[DFT-r2SCAN] monolayer of MoS2, then modified (S replaced by O: 2.9 per nm²), recoil ejection of Mo from the surface, kick along the outward normal to the Mo atom, which has 4 Mo-S and 2 Mo-O bonds to the surface and lies 1.66 Å below the highest atom, 1.40 nm² cell at 0 K: mean d_Mo-S to the surface prior to the kick = 2.41 Å, mean d_Mo-O to the surface prior to the kick = 2.09 Å, atoms-in-molecules (AIM) charge on the kicked Mo before the impulse = 1.37 e, pre-recoil average Bader net charge of the oxygen atoms bonded to it = -0.94 e, pre-recoil average Bader net charge of the sulfur atoms bonded to it = -0.55 e